DFT results

formula	space group	system	theory	remark	result
orthorhombic HfTiGe2	Pmma, #51	under biaxial strain of +1.5% in the (001) plane, other dimensions fixed	DFT (PBE)	-	electronic DOS in a window of about ±0.2 eV centered on the Fermi energy 0.520 states/eV per atom; strain energy E_s 7.473 meV atom⁻¹; mean biaxial stress (tension positive) 4.532 GPa
orthorhombic ZrV2HfSi4	Pmm2, #25	under an applied pressure of 4 GPa	r2SCAN meta-GGA	-	electronic DOS in a window of about ±0.2 eV centered on the Fermi energy 0.419 states/eV per atom
orthorhombic TaNbN2	Imm2, #44	uniaxial [001] strain of +2%	DFT (PBE)	doubtful	electronic DOS in a window of about ±0.2 eV centered on the Fermi energy 0.064 states/eV per atom
Ti2Ga2SnGe	P4mm	-3.6% biaxial strain in the (001) plane	DFT (PBEsol)	-	electronic DOS in a window of about ±0.2 eV centered on the Fermi energy 0.519 states/eV per atom; strain energy E_s 30.33 meV atom⁻¹; mean biaxial stress (tension positive) -8.377 GPa